Formula, Functional, Remark, ΔEr (each adsorbed species calculated separately) [eV]
BH2F* dissociation to BH2* + F* at the (321) surface of molybdenum, rev-vdW-DF2, not checked against measurements, -1.24
the reaction Ru(CH2CHCHCH)* → Ru* + CH2CHCHCH* on Ru(0001), RPBE//rev-vdW-DF2, this method puts whole depositions too far uphill, -0.04